DFT results

Task: estimate the scalar-relativistic r²SCAN result for a single gas-phase pair of neutral C and W atoms (lowest electronic state found, relative to the separated-atom limit) (remark: not checked against measurements; lacks spin-orbit coupling, which matters here).
Answer: energy relative to the separated atoms at R = 1.4 Å -1.504 eV and energy relative to the separated atoms at R = 1.5 Å -3.729 eV